Calculated properties

When AgH6IrLi2 (P-3m1, #164) (ε_biax = -1% in the (0001) plane) is calculated with vdW-DF2, the volume per atom is 11.5 Å³/atom.
We ran DFT (PBEsol) on AlIrMgRh (F-43m, #216) (ε_biax = +1% in the (001) plane) and found that its theoretical energy band gap is 0.00 eV.
When Co4NiPd3 (Immm, #71) is calculated with DFT (r2SCAN), the theoretical density is 10.16 g/cm^3, the avg. NN distance rNN is 2.522 angstrom, the lattice constant a is 3.643 angstrom, the cell length b is 3.769 angstrom, the c-axis length is 14.61 angstrom and the average of the 12 shortest interatomic distances from the Pd site is 2.625 angstrom.
We ran DFT (r2SCAN) on Sr2CuO3 (Immm) (+1.5% biaxial strain in the (100) plane) and found that its density of states N(E) averaged over approximately EF ± 0.2 eV is 0.119 states/eV per atom, its total energy per atom referenced to zero strain is 5.010 meV atom⁻¹ and its half-trace of the in-plane stress tensor (compression negative) is 3.826 GPa.
We ran PET-OMat-S (machine-learned potential) on Al4CuGe2Sc (R-3m, #166) and found that its modulus of rigidity (Hill average) is 45.80 GPa, its modulus of elasticity (Hill average) is 115.8 GPa, its elastic stiffness coefficient c11 is 149.8 GPa, its elastic stiffness coefficient c12 is 54.80 GPa, its elastic stiffness coefficient c13 is 48.77 GPa and its elastic stiffness coefficient c33 is 133.9 GPa.
We ran PET-OMat-S (machine-learned potential) on C5TaV4 (I4/m, #87) and found that its formation energy is -0.48 eV/atom.
When Bi3O9RuSc2 (P-3m1, #164) is calculated with DFT (PBEsol), the volume per atom is 12.9 Å³/atom.
When wurtzite AlN (P63mc) (+4.5% shear strain between [1-100] and [11-20]) is calculated with DFT-LDA, the theoretical minimum direct energy gap is 4.258 eV. Experiment gives unstrained AlN (wurtzite, P63mc) a band gap of 6.2 eV (300 K, direct).